With HSE06 + SOC, we obtain for a GaN/AlGaN (Al fraction 0.375) heterostructure (substrate: ZnO(10−10)) (remark: this method failed a lab check: barrier for holes) a valence band discontinuity ΔEv (positive if higher in GaN) of 0.228 eV.